Computed values

- pristine GaN (101̄0) facet, surface N atom (bonded to 3 Ga, and to Si of the adsorbate; 0.2 Å above the adsorbate-free surface's top heavy atom) beside reacted SiCl4 (split into Cl3Si (on Ga and N) and Cl (on Ga)), areal coverage of 1.01 per square nanometer: r2SCAN+rVV10 (remark: other products may be lower) d_min(N–Ga) 2.03 Å, length of the longest nitrogen–gallium bond 2.04 Å, N–Si(ads) bond length 1.72 Å